Calculated properties

crystal  symmetry  theory  remark  bulk modulus K [GPa]  measured
Pd4AsN7  R3  PET-MAD-S 1.6 (machine-learned potential)  -  93  -
RuCa₂H₆  Fm3̄m  HSE06 hybrid DFT  -  62  -
Sn₃Pd₅Cu₃  Cm  PET-OMat-S (machine-learned potential)  -  129  -
Zr4AuGa  P4/mcc  DFT (PBEsol)  -  125  -
AlTa₃C  Cmcm  PET-MAD-S 1.6 (machine-learned potential)  -  190  -
Ga₃MnLa₃Ge₂  P6̄2m  DFT (PBEsol)  not the ground state  73  -
AuCuIn2Te4  I-4  optB88-vdW  -  43  -
ordered Hg₀.₄Zn₀.₆Se₀.₈Te₀.₂  R3m  MACE-MPA-0+D3(BJ) (machine-learned potential)  -  52  -
Ir₂HfSc  P4/mmm  PET-MAD-S 1.6 (machine-learned potential)  -  158  -
CuPt₄Co₃  P4/mmm  EAM (force field)  -  225  -
Ni₃CuSr₄Ge₂Si₂  Fmm2  MACE-MPA-0 (machine-learned potential)  -  28  -
Ga₂SiSe  I4̄2d  MACE-MPA-0 (machine-learned potential)  -  54  -
Pt₄Ru₄Mo₄WTa₃  Immm  DFT (PBEsol)  -  296  -
PuLa₂B₆C₃  R3̄m  PET-OMat-S (machine-learned potential)  not the ground state  147  -
PdPt₂CaSr₃  R3m  r2SCAN meta-GGA  -  48  -
AuAg₂Pd₅  Cmmm  PET-MAD-S 1.6 (machine-learned potential)  -  142  -
SnPdSe₂  R3̄m  DFT (PBEsol)  -  84  -
NiCo₃Ge₈  C2  PET-OMat-S (machine-learned potential)  -  119  -
NbCrSrBaO₆  F4̄3m  r2SCAN meta-GGA  not the ground state  178  -
Nb5Ir4Rh  P4/mmm  PET-MAD-S 1.6 (machine-learned potential)  -  229  -
RhZrHf₄  P4/mmm  DFT (PBEsol)  -  126  -
CdSbAsO₅  P1̄  MACE-MPA-0 (machine-learned potential)  -  41  -
Bi₅NbLa₃  P6₃/mcm  PET-OMat-S (machine-learned potential)  -  53  -
Pd₅Ir  P6̄m2  DFT (PBEsol)  -  227  -
ordered Cd₀.₅Zn₀.₅S₀.₃₇₅Se₀.₆₂₅  P3m1  DFT (PBEsol)  -  60  -
ordered In₀.₂Al₀.₈P₀.₂As₀.₈  Cm  DFT (PBEsol)  -  71  -
ordered Sn₀.₆Ge₀.₄  Imm2  PET-OMAD-S (machine-learned potential)  -  46  -
zinc(II) sulfide  C222  r2SCAN+D3(BJ)  -  90  ZnS (sphalerite, F-43m): bulk modulus = 77.1 GPa (298 K, adiabatic)
W₂B₃  Imm2  PET-OMAD-S (machine-learned potential)  -  309  -
ordered NbPtS₃Te₀.₅Se₀.₅  Cm  rVV10  -  47  -
AgW₅  Cmmm  SevenNet-l3i5 (machine-learned potential)  -  255  -
ScHfZr6  Amm2  MACE-MPA-0 (machine-learned potential)  -  92  -